Simulation summary

Compound & Space group & Case & Method & Result \\
\hline
CsRh4GeSiAs & P4/mmm & - & r2SCAN & surface energy of the most stable facet and termination 0.07 J/m2; Φ (lowest-energy face, lowest-energy termination) 1.97 eV \\
intermetallic Ta10NbPd & P4/mmm & - & r2SCAN & surface energy of the most stable facet and termination 2.01 J/m2 \\
barium scandium osmium germanide BaSc2OsGe & P4/nmm & - & r2SCAN & surface energy of the most stable facet and termination 0.26 J/m2; Φ (lowest-energy face, lowest-energy termination) 1.79 eV \\
RbZr3CoP2S2 & R-3m & - & r2SCAN & surface energy of the most stable facet and termination 0.48 J/m2; Φ (lowest-energy face, lowest-energy termination) 1.99 eV \\
BaLa2SnOSe & P4/nmm & - & r2SCAN+rVV10 & surface energy of the most stable facet and termination 0.42 J/m2; Φ (lowest-energy face, lowest-energy termination) 2.56 eV \\
Ca4Si3B18 & I-4m2 & element: Si & r2SCAN & surface energy of the most stable facet and termination 0.32 J/m2; Φ (lowest-energy face, lowest-energy termination) 1.62 eV; top-view Si coverage of the most stable facet 47 % \\
barium tantalum nitride BaTaN2 & P4/nmm & - & r2SCAN & surface energy of the most stable facet and termination 0.21 J/m2; Φ (lowest-energy face, lowest-energy termination) 3.08 eV \\
aluminum germanide AlGe7 & P-43m & element: Al & r2SCAN & surface energy of the most stable facet and termination 0.89 J/m2; top-view Al coverage of the most stable facet 31 % \\
strontium lanthanum oxide Sr3LaO4 & Pm-3m & - & r2SCAN+rVV10 & surface energy of the most stable facet and termination 0.59 J/m2; Φ (lowest-energy face, lowest-energy termination) 2.94 eV \\
intermetallic Mn9Al & P4/mmm & element: Al & r2SCAN & surface energy of the most stable facet and termination 1.56 J/m2; top-view Al coverage of the most stable facet 41 % \\
CaY14HfON15 & P4/mmm & - & r2SCAN+D4 & surface energy of the most stable facet and termination 0.86 J/m2; Φ (lowest-energy face, lowest-energy termination) 1.20 eV \\
strontium platinum silicide SrPtSi & P213 & - & r2SCAN & surface energy of the most stable facet and termination 0.93 J/m2; Φ (lowest-energy face, lowest-energy termination) 2.46 eV \\
Sc3AsTe2 & C2/m & - & r2SCAN & surface energy of the most stable facet and termination 0.50 J/m2; Φ (lowest-energy face, lowest-energy termination) 3.42 eV \\
intermetallic Ni8RhGa & Cmmm & element: Rh & r2SCAN & surface energy of the most stable facet and termination 1.55 J/m2; Φ (lowest-energy face, lowest-energy termination) 4.91 eV \\
calcium yttrium oxide CaYO2 & P4/mmm & - & PBEsol & surface energy of the most stable facet and termination 0.57 J/m2; Φ (lowest-energy face, lowest-energy termination) 2.86 eV \\
Ac2TeSe & Fd-3m & - & r2SCAN+rVV10 & surface energy of the most stable facet and termination 0.64 J/m2; Φ (lowest-energy face, lowest-energy termination) 2.41 eV \\
niobium iridium boride Nb3IrB4 & Pmmm & element: Ir & r2SCAN & surface energy of the most stable facet and termination 2.82 J/m2; Φ (lowest-energy face, lowest-energy termination) 4.56 eV; top-view Ir coverage of the most stable facet 38 % \\
BaLa3SbTe3 & R3m & - & r2SCAN+rVV10 & surface energy of the most stable facet and termination 0.88 J/m2 \\
lanthanum molybdenum nitride La3Mo2N6 & I4/mmm & - & r2SCAN & surface energy of the most stable facet and termination 0.96 J/m2; Φ (lowest-energy face, lowest-energy termination) 2.96 eV \\
BaSr2Sc6Zr6Sb6S3 & Immm & - & PBEsol & surface energy of the most stable facet and termination 0.46 J/m2; Φ (lowest-energy face, lowest-energy termination) 1.56 eV \\
thallium tin niobium sulfide TlSnNb2S4 & P-3m1 & - & r2SCAN+rVV10 & surface energy of the most stable facet and termination 0.22 J/m2; Φ (lowest-energy face, lowest-energy termination) 6.12 eV \\
lanthanum hafnium nitride LaHfN2 & R-3m & - & r2SCAN & surface energy of the most stable facet and termination 1.11 J/m2 \\
hafnium aluminum boride Hf11Al3B16 & P-3m1 & - & r2SCAN & surface energy of the most stable facet and termination 1.57 J/m2; Φ (lowest-energy face, lowest-energy termination) 4.12 eV; top-view Al coverage of the most stable facet 93 % \\
Cs2Sr3Ti4O11F2 & Fmm2 & - & r2SCAN+rVV10 & surface energy of the most stable facet and termination 0.18 J/m2 \\
Cs2Zr7Ta2C6Bi4 & R-3 & - & r2SCAN & surface energy of the most stable facet and termination 0.06 J/m2; Φ (lowest-energy face, lowest-energy termination) 0.79 eV \\
CsRh10Al8Te2 & I4/mmm & - & r2SCAN & surface energy of the most stable facet and termination 0.24 J/m2; Φ (lowest-energy face, lowest-energy termination) 1.01 eV \\
KY2ThSb2Te2 & R-3m & - & r2SCAN+rVV10 & surface energy of the most stable facet and termination 0.53 J/m2; Φ (lowest-energy face, lowest-energy termination) 1.13 eV \\
yttrium gallium sulfide Y5GaS4 & Cmcm & - & PBEsol & surface energy of the most stable facet and termination 0.67 J/m2; Φ (lowest-energy face, lowest-energy termination) 2.48 eV \\
KSc3Te4 & P-3m1 & - & r2SCAN+rVV10 & surface energy of the most stable facet and termination 0.54 J/m2; Φ (lowest-energy face, lowest-energy termination) 1.93 eV \\
KY4Th3As6Te2 & P2/m & - & r2SCAN & surface energy of the most stable facet and termination 0.48 J/m2 \\
RbLa4As2Te3 & R-3m & - & r2SCAN & surface energy of the most stable facet and termination 0.41 J/m2; Φ (lowest-energy face, lowest-energy termination) 0.77 eV \\
cesium platinum telluride CsPt4Te2 & Cmmm & - & r2SCAN & surface energy of the most stable facet and termination 0.25 J/m2; Φ (lowest-energy face, lowest-energy termination) 1.04 eV \\